crystal & space group & case & theory & remark & isotropic component of the phosphorus-31 hyperfine tensor [MHz] & ³¹P dipolar HFC A_dip (A∥ = A_iso + 2A_dip) [MHz] \\
\hline
zinc-blende GaP & F-43m & vacancy of Ga next to a vacancy of P, charge -1, spin 1/2, about Cs symmetry, nucleus: P with 4 Ga at 2.33 to 2.38 Å, 2.33 Å from the atom with the most spin, mean of 2 alike & DD-PBE0 on HSE06 geometries & this charge is never the stable one; the isotropic part lacks core polarization & 21.9 & 9.47 \\